Simulation summary

Calculations on orthorhombic YNb2O5N (Pnma) with HSE06 yield a volume per atom of 12 Å³ per atom.
Calculations on tetragonal AgMgGaTe3 (I-42d) with r2SCAN yield a volume per atom of 32 Å³ per atom.